Computed values

With r2SCAN meta-GGA, we obtain for a free-standing 3.09 nm thick (101) film of Os2Al3 in I4/mmm (51 atomic layers, both faces Al-terminated and cut 0.59 Å above the next Al layer, 300 K, current along [010], by projection on atomic spheres) (remark: magnetic here, unlike the bulk, perhaps spuriously; functionals differ widely on its moments) a relative surface-state contribution to the ballistic conductance (states with over 75% weight within 5 Å of the surface) of 7 %.

With r2SCAN meta-GGA, we obtain for a free-standing (010) slab, 3.96 nm thick, of ZrSi2 in Cmcm, no. 63 (26 atomic layers thick, Si surface and Zr subsurface layers 2.14 Å apart on each side before relaxation, [001] transport at 300 K, resolved by projection onto atom-centered spheres) a relative surface-state contribution to the ballistic conductance (states with over 75% weight within 5 Å of the surface) of 32 %.